Computed values

According to GGA-PBEsol, the (0001) surface of TiOF (R-3m) (5.8 Å film) has an average DOS within approximately ±0.2 eV of the Fermi level of 0.723 states/eV per atom, a DOS spin polarization near E_F of 95.54 % and a maximum local spin moment of 0.905 Bohr magnetons.
At the PET-OMat-S (machine-learned potential) level, NiIn2 (I4/mcm) shows an elastic constant C44 of 21.40 GPa.
According to GGA-PBEsol, the AgAuS(100) surface (#63) (8.9 Å thick film) has an ionization potential of 5.46 eV.
According to r²SCAN+rVV10, a sheet of Hf3SnSe8 (#164) (1L) has a work function of 6.06 eV.